niobium gallium carbide MAX phase in #194, +2.4% biaxial (11-20) strain at constant perpendicular cell length / r²SCAN / mean nearest-neighbor separation 2.372 Å / min. Nb–1NN distance 2.198 Å / largest Nb–ligand distance in the first coordination shell 2.222 Å
delta-GaSe in P63mc, +2% uniaxial strain along [11-20] / r²SCAN+D3(BJ) / mean transverse normal strain -0.470 %
LaAuPd2 in R3m / r²SCAN / ΔH_f -0.69 eV/atom
YPt5Te in #123 / PET-OMat-S (machine-learned potential) / frequency of the lowest Γ-point optical mode (negative values denote imaginary frequencies) 73.67 cm-1
TiRuCN in #119 / GGA-PBEsol / average volume per atom 9.6 Å3/atom
Mg3PdZn2 in #123 / PET-MAD-S 1.6 (machine-learned potential) / C44 58.57 GPa / Hill-averaged Poisson ratio 0.288
Lu2In2S in #166 / r²SCAN / ΔH_f -1.00 eV/atom
MgAl2Si2 in #164 / GGA-PBEsol / average volume per atom 18.8 Å3/atom
Li4AgAu3Te4 in #12 / GGA-PBEsol / bulk modulus 24 GPa
FrCs4HBr4 in #87, uniaxially strained by -1.5% along [100] / r²SCAN+rVV10 / strain energy per atom 0.541 meV atom⁻¹ / uniaxial tensile stress (negative in compression) -0.225 GPa
ZrNb2Te6 in #162 / rVV10 / bulk modulus 35 GPa
indium sesquioxide in #12, uniaxially strained by +1.5% along [100] / HSE06 / a-axis lattice constant 13.89 Å / b-axis lattice constant 3.276 Å / length of lattice vector c 8.240 Å / ρ_calc 7.540 g/cc / mean nearest-neighbor separation 2.131 Å / min. In–1NN distance 2.099 Å [measured: unstrained In2O3 (bcc, Ia-3): density = 7.18 g/cm³]